First-principles data

## Ti4C3N(11-20) slab (No. 166), 7.6 Å film
PBE results
E_vac − E_F: 3.87 eV

## C49 HfSi2 (Cmcm), (110) surface, 14.3 Å film
PBE results
E_vac − E_F: 3.22 eV
experiment: HfSi2 (Cmcm): work function = 4.51 eV (298 K)